{"compound": "OH-terminated α-cristobalite SiO2(101) with 4.9 single Si-OH groups per nm²", "system": "band of the Si-O stretch of OH bonded to Si (mixed with the bend of OH bonded to Si; motion of the slab's own bonds; 5 modes per cell) at the reacting site before the step O-H* + Hf(NEtMe)4 → O-Hf(NEtMe)3* + HNEtMe, simulation cell of 1.6 nm²", "method": "GGA-PBEsol", "remark": "not checked against measurements; rough, from few k-points", "IR intensity per cell summed over both in-plane directions [km/mol]": 610}
{"compound": "Si(100)-(2×1), with one NH2 and one H on each dimer, and every NH2 on the same side of the row", "system": "band of the antisymmetric C-H stretch of CH3 bonded to C (6 modes per cell) at the reacting site after the step N-H* + Hf(NEtMe)4 → N-Hf(NEtMe)3* + HNEtMe, 1.2 nm² cell", "method": "GGA-PBEsol", "remark": "not checked against measurements; the product may have lower forms; rough, from few k-points", "IR intensity per cell summed over both in-plane directions [km/mol]": 140}
{"compound": "(2×2)-O/Ru(0001), 0.25 ML in hcp hollow sites", "system": "band of the C-H stretch of CH3 bonded to N (mixed with the antisymmetric C-H stretch of CH3 bonded to N; the 2nd highest in wavenumber of 4 such; 2 modes per cell) at the reacting site after the step Hf(NMe2)4 → Hf(NMe2)3* + NMe2*, simulation cell of 1.0 nm²", "method": "GGA-PBEsol", "remark": "not checked against measurements; the product may have lower forms", "infrared intensity per cell for polarization perpendicular to the surface [km/mol]": 50}
{"compound": "bare tantalum (110) substrate", "system": "band of the bend of CH bonded to two C and two Ta (mixed with the C-C stretch of CH bonded to two C and two Ta; the 3rd highest in wavenumber of 9 such; one mode per cell) at the reacting site after the step RuCp2 → Ru(C5H5)* + C5H5*, simulation cell of 1.2 nm²", "method": "r2SCAN+rVV10", "remark": "not checked against measurements; the product may have lower forms", "infrared intensity per cell for polarization perpendicular to the surface [km/mol]": 0.3}
{"compound": "amorphous InGaZnO4 with 6.9 OH per nm²", "system": "band of the Si-H stretch of SiH2 bonded to N and O (the lower in wavenumber of 2 such; one mode per cell) at the reacting site before the step O-H* + O-SiH2(NHtBu)* → (O)2SiH2* + tBuNH2 (earlier: SiH2(NHtBu)2 binds at O-H and loses NHtBu as tBuNH2), 1.2 nm² cell", "method": "r2SCAN+rVV10", "remark": "not checked against measurements; one small patch, and a learned potential made the glass", "infrared intensity per cell for polarization perpendicular to the surface [km/mol]": 34}
{"compound": "β-Si3N4(0001) with 6.0 NH2 and 6.0 NH per nm²", "system": "band of the antisymmetric Si-N stretch of NH bonded to two Si (2 modes per cell) at the reacting site after the step N-H* + HfI4 → N-HfI3* + HI, 1.5 nm² cell", "method": "GGA-PBEsol", "remark": "not checked against measurements; the product may have lower forms; rough, from few k-points", "IR intensity per cell summed over both in-plane directions [km/mol]": 680}
{"compound": "bare molybdenum (110) substrate", "system": "band of the rock of CH3 bonded to C (the 2nd highest in wavenumber of 3 such; one mode per cell) at the reacting site after the step AlMe2(OiPr) → AlMe(OiPr)* + Me*, simulation cell of 1.1 nm²", "method": "rev-vdW-DF2", "remark": "not checked against measurements; the product may have lower forms", "infrared intensity per cell for polarization perpendicular to the surface [km/mol]": 1.4}